Crystal, Symmetry, Method, Result
W2Al, P-3m1, r²SCAN, formation enthalpy -0.03 eV atom⁻¹
La2PdSn4, Amm2, r²SCAN, density of states at the Fermi level with spin-orbit coupling 0.39 per eV per atom
Sc8CoZn3, P63mc, r²SCAN, unsigned quadrupole coupling constant (QCC) of Zn 6.24 MHz; highest zero-field quadrupole resonance frequency of the Zn nuclei 1.85 MHz
Heusler Pd2MnGe, Fm-3m, r²SCAN, Ge 4p orbital occupancy per atom 3.1; occupied Ge 4p band center relative to the Fermi level -4.06 eV
K2NaCo2F7, C2, r2SCAN+U, energy above hull (E_hull) 52 meV per atom; density 3.40 g/cm3
VNi9Sn2, P4/mmm, r²SCAN, bare intraband plasma frequency ħω_p 2.06 eV; minimum unscreened plasma energy over polarizations 1.66 eV; ħω of the lowest plasmon 15.91 eV; −Re(ε)/Im(ε) at a wavelength of 633 nm 0.38; solar absorptance at zero transmittance 34 %; T_vis of a 10 nm film 18 %
Ti4Au2Ga5, P2/m, r²SCAN, density of states at the Fermi level with spin-orbit coupling 0.43 per eV per atom
CaMg6ZnO8, P4/mmm, HSE06, computed SOC-corrected band gap 4.80 eV
Mg2VNi3Bi3, Cc, r²SCAN, largest sphere-integrated spin magnetisation 1.62 μB; energy by which the best altermagnetic configuration is favored over the best non-altermagnetic one -11 meV per magnetic atom
Hf9Re4B, P63/mmc, r²SCAN, ⟨q_Bader⟩(Hf) 1.03 e; ⟨q_Bader⟩(Re) -1.73 e; ⟨q_Bader⟩(B) -2.32 e
CrTiGeO6, P42nm, r2SCAN+U, Ge–O nearest-neighbor distance 1.89 angstrom; Cr–O nearest-neighbor distance 1.90 angstrom; Ti–O nearest-neighbor distance 1.91 angstrom
spinel Y2CdS4, Fd-3m, r2SCAN+rVV10, valence-band separation Ev1 − Ev2 0.00 eV
BaSn2VCl8, P-1, HSE06, largest sphere-integrated V moment magnitude 2.48 μB
Ni3Si2, Fdd2, r²SCAN, Ni-3d N(EF) per eV per Ni atom 0.30; Si-3p N(EF) per eV per Si atom 0.18
Sr2LaBiO6, R-3, r²SCAN, Bi–O nearest-neighbor distance 2.11 angstrom; La–O nearest-neighbor distance 2.38 angstrom; Sr–O nearest-neighbor distance 2.51 angstrom
ZrRhAg2, I4/mmm, r²SCAN, bare intraband plasma frequency ħω_p 4.41 eV; minimum unscreened plasma energy over polarizations 3.03 eV; ħω of the lowest plasmon 11.26 eV; solar absorptance at zero transmittance 48 %; T_vis of a 10 nm film 15 %; hyperbolic window width 0.00 eV